{"formula": "diamond cubic elemental silicon", "sg": "No. 227", "case": "Sb-vacancy complex, minimum-energy configuration at every charge state", "xc": "r2SCAN", "remark": "the spin is unsure", "transition level above valence band (0/-1) [eV]": 0.51, "pressure coefficient of the transition level's height above the valence band (0/-1) [meV/GPa]": -27, "pressure coefficient of the transition level's depth below the conduction band (0/-1) [meV/GPa]": 10}